| crystal | symmetry | functional | K0 [GPa] |
|---|---|---|---|
| In2Ga2PSb3 | Cm | DFT (PBEsol) | 52 |
| SrMgOTe | P63mc | HISS | 49 |
| Zn4Cu4As3P | I4mm | DFT (PBEsol) | 103 |
| Zr3SiC | Pm-3m | r2SCAN meta-GGA | 147 |
| triclinic CuAgAl2C2O2Cl8 | P1 | MACE-MPA-0+D3(BJ) (machine-learned potential) | 8 |
| rhombohedral HfNiSi4 | R-3m | DFT (PBEsol) | 143 |
| TaRuCoZn | F-43m | SevenNet-l3i5 (machine-learned potential) | 240 |
| hexagonal PdInBi | P63mc | DFT (PBEsol) | 72 |
| tetragonal RbAuSe2 | P4/mbm | SevenNet-l3i5 (machine-learned potential) | 17 |
| rhombohedral RaSrF2 | R-3m | HSE06 hybrid DFT | 32 |
| Hf2Zr2O | P4/mmm | MACE-MPA-0 (machine-learned potential) | 130 |
| monoclinic ordered Cs0.2K0.6Rb0.2F | Cm | PET-MAD-S 1.6+D3(BJ) (machine-learned potential) | 33 |
| hexagonal CoTe | P63/mmc | DFT (PBEsol) | 135 |
| tetragonal Cs2PtF4Cl2 | I4/mmm | DFT (PBEsol) | 13 |
| hexagonal AgPdGa | P-6m2 | PET-OMat-S (machine-learned potential) | 110 |
| orthorhombic Ba2CdBi2 | Cmc21 | PET-OMat-S (machine-learned potential) | 25 |
| tetragonal Au3SbSe4 | I-42m | DFT (PBEsol) | 67 |
| hexagonal Ti2PtPdGa2 | P-6m2 | DFT (PBEsol) | 170 |
| tetragonal Zr2TiPt | P4/mmm | DFT (PBEsol) | 141 |
| tetragonal V7Cr | I4/mmm | DFT (PBEsol) | 206 |
| orthorhombic CaHP | Pnma | DFT (PBEsol) | 47 |
| tetragonal MgSeO4 | I-4 | DFT (PBEsol) | 12 |
| trigonal ordered CaAuP0.5Sb0.5 | P3m1 | DFT (PBEsol) | 60 |
| trigonal Pt2CuAl6 | P-3m1 | DFT (PBEsol) | 124 |